DFT results

Cs2KUSe4 (P2/m) was studied in r²SCAN+rVV10, where its effective electron mass in the b direction equals 2.9 mₑ and its electron effective mass along a direction 2° from [101] equals 26 mₑ.
Zn9Cu4Sr (I4/mcm, No. 140) was studied in r²SCAN, where its modulus of the copper nuclear quadrupole coupling e²Qq/h equals 5.00 MHz and its highest Cu NQR frequency equals 2.70 MHz.
Within r²SCAN, Zn6TiSc5 (Cmmm, No. 65) is found to have a N_3d(EF) of Sc in states/(eV·Sc atom) of 1.02, a N_3d(EF) of Ti in states/(eV·Ti atom) of 0.88 and a N_3d(EF) of Zn in states/(eV·Zn atom) of 0.016.
YCm3(PO4)4 (Cm, No. 8) was studied in r²SCAN shifted to the HSE06 gap, where its optical absorption edge at 1 μm⁻¹ (direct transitions only) equals 7.13 eV, its computed offset of the absorption onset above the band gap equals 0.11 eV, its optical absorption edge at 10 μm⁻¹ (direct transitions only) equals 7.44 eV, its α_dir(589 nm) equals 0.00 per μm and its ideal solar cell efficiency η (thickness L = 0.5 μm, direct absorption) equals 0.0 %.
Within r²SCAN+SOC, FeWB4 (P-6m2, No. 187) is found to have a MAE/V of 1.01 MJ/m³ and a magnetocrystalline energy of 0.33 meV per magnetic atom.
Ti5Ge2Si2 (Cmce, No. 64) was studied in r²SCAN (remark: elastically unstable), where its elastic constant C44 equals 67.0 GPa, its elastic constant C55 equals 67.7 GPa and its elastic constant C66 equals -41.4 GPa.
Within r²SCAN+U+rVV10 shifted to the HSE06 gap, NaNi4(CO3)3(OH)3·3H2O (P6_3, No. 173) is found to have an ordinary refractive index at 589 nm of 1.68 and an index of refraction along c at a wavelength of 589 nm of 1.71. Measurements on it find a refractive index of 1.65 (kambaldaite, at 589 nm, in the basal plane) and a refractive index of 1.69 (kambaldaite, at 589 nm, along c).
Within r²SCAN+rVV10, Mn3Sb4N4H10O2S8 (P-1, No. 2) is found to have a hole effective mass at 2° from the b axis of 16 mₑ.
Within r²SCAN+rVV10, VTlK2Se4 (I-42m, No. 121) is found to have a centre of gravity of the occupied V 3d states with respect to the top of the valence band of -1.75 eV, a Se 4p electron count per atom (filled states) of 4.7 and a centre of gravity of the occupied Se 4p states with respect to the top of the valence band of -1.54 eV.
W2BaTeO9 (P2_1, No. 4) was studied in r²SCAN, where its K0 equals 64 GPa.
Within r²SCAN, AlKPH (P6_3mc, No. 186) is found to have a formation enthalpy of -0.63 eV/atom.
Within r²SCAN, V2U3Li2O15 (I4_1/amd, No. 141) is found to have a Bader volume averaged over Li sites of 3.6 Å3, a Bader volume averaged over U sites of 14.8 Å3, a Bader volume averaged over V sites of 7.6 Å3 and a Bader volume averaged over O sites of 17.4 Å3.
Within r²SCAN+rVV10, Er5Sb3 (P6_3/mcm, No. 193) is found to have a Bader volume averaged over Er sites of 20.0 Å3 and a Bader volume averaged over Sb sites of 36.1 Å3.
Within r²SCAN+rVV10, C28H28Br2N4O10Zn (P-1, No. 2) is found to have an electron effective mass along a direction 9° from [1−10] of 3.9 mₑ, an electron effective mass along a direction 8° from [110] of 17 mₑ and an electron m* at 7° relative to the a–b plane normal of 49 mₑ.
Within r²SCAN, Zn3PtY (Cmcm, No. 63) is found to have an EFG tensor eigenvalue Vzz for Y of 8.49 ×10²¹ V/m² and an EFG asymmetry (Y) of 0.02.
Cs3KAs2O5 (Cm) was studied in r²SCAN, where its formation enthalpy equals -1.68 eV/atom.
AuPd2Mg (Fm-3m, No. 225) was studied in r²SCAN, where its volume-normalised absorption cross-section of a small spherical particle in water over 400–700 nm equals 23 μm²/μm³ and its volume-normalised absorption cross-section of a small spherical particle in water over 700–1350 nm equals 4.8 μm²/μm³.
Within r²SCAN+rVV10, ZnBrCl (Cmc2_1, No. 36) is found to have an electron effective mass along a of 0.30 mₑ, an effective electron mass in the b direction of 0.39 mₑ and an electron effective mass along [001] of 0.40 mₑ.
VKCs2F6 (R-3m, No. 166) was studied in r²SCAN+U, where its EFG tensor eigenvalue Vzz for F equals 5.27 ×10²¹ V/m² and its EFG asymmetry (F) equals 0.37.
Ag2Zn8Al (C2/m) was studied in r²SCAN, where its interband ε2 at 0.5 eV equals 158, its interband ε2 at 0.75 eV equals 108, its interband ε2 at 1 eV equals 61, its interband ε2 at 1.25 eV equals 40, its interband ε2 at 1.5 eV equals 29 and its interband ε2 at 2 eV equals 15.
AuNi3N (Pm-3m, No. 221) was studied in r²SCAN+SOC, where its orbital contribution to the Ni magnetic moment with spins oriented along the a axis equals 0.037 μB, its orbital contribution to the Au magnetic moment with spins oriented along the a axis equals -0.003 μB and its orbital contribution to the N magnetic moment with spins oriented along the a axis equals 0.003 μB.
Y6MgAl5 (Cmmm) was studied in r²SCAN, where its Y 4d electron count per atom (filled states) equals 2.3, its band center ε_4d − EF of occupied Y states equals -1.89 eV, its Al 3p electron count per atom (filled states) equals 2.3 and its band center ε_3p − EF of occupied Al states equals -2.05 eV.
Within r²SCAN shifted to the HSE06 gap, Ru3LaBa4O12 (C2/m, No. 12) is found to have a refractive index along the b axis at 589 nm of 2.38, a refractive index at 589 nm for light polarized along a of 2.35 and a refractive index n for 589 nm light polarised normal to (001) of 3.47.
Within r²SCAN+U+rVV10, NiHg2Rb3Cl9 (P-3m1, No. 164) is found to have a Rb 4p electron count per atom (filled states) of 6.0, a centre of gravity of the occupied Rb 4p states with respect to the top of the valence band of -9.27 eV, a Hg 5d electron count per atom (filled states) of 10, a centre of gravity of the occupied Hg 5d states with respect to the top of the valence band of -5.77 eV, a Ni 3d electron count per atom (filled states) of 8.3 and a centre of gravity of the occupied Ni 3d states with respect to the top of the valence band of -3.45 eV.
Within r²SCAN+rVV10, C20H16N4O4 (P-1, No. 2) is found to have an energy offset between the first and second valence bands of 0.26 eV.
Within r²SCAN shifted to the HSE06 gap, Nd2Mo4O15 (P-1) is found to have a refractive index n (λ → ∞) of 2.02, a high-frequency dielectric constant ε∞ of 4.07, a refractive index at 589 nm of 2.08, a double refraction at long wavelengths of 0.053, a double refraction for 589 nm light of 0.059 and an Abbe no. of 24.
Within r²SCAN, Sc2Zr3Sn4 (P21/c) is found to have a g(EF) of 0.63 per eV per atom.
Within r²SCAN+rVV10, CdK2Rb2Sb2 (R-3m, No. 166) is found to have a formation enthalpy of -0.52 eV/atom.
ScZrPd2 (Fm-3m) was studied in r²SCAN, where its mean atomic volume equals 18.3 Å3/atom.
Within r²SCAN, Fe3Cu2Sr4O8Se2 (I4/mmm, No. 139) is found to have an elastic constant C11 of 159 GPa, an elastic constant C12 of 96.7 GPa, an elastic constant C13 of 48.7 GPa, an elastic constant C33 of 106 GPa, an elastic constant C44 of 49.8 GPa and an elastic constant C66 of 78.2 GPa.
Within r²SCAN, BaSrCr2O8 (R-3) is found to have a CBM effective mass of 11.00 mₑ.
Within r²SCAN, Sn3Sr7O2 (Cmmm, No. 65) is found to have an EFG tensor eigenvalue Vzz for O of -1.33 ×10²¹ V/m², an EFG asymmetry (O) of 0.33, a modulus of the oxygen nuclear quadrupole coupling e²Qq/h of 0.822 MHz and a highest O NQR frequency of 0.242 MHz.